Computed values

crystal	space group	case	method	remark	interaction energy of the pair (negative for attraction) [eV]
rhombohedral Al₂₅Te₂P₂₇	#160	distant pair	optPBE-vdW	doubtful	-0.146
Sr9LaPd4In2	P1	middle pair	r²SCAN+SOC	doubtful: it includes the strain energy of another functional's geometry	0.040
monoclinic RuSi₇Ge₈	#8	dopants close together	MACE-MPA-0 (machine-learned potential)	-	-0.494
triclinic W₃AgRh₈	#1	distant pair	r2SCAN	-	0.017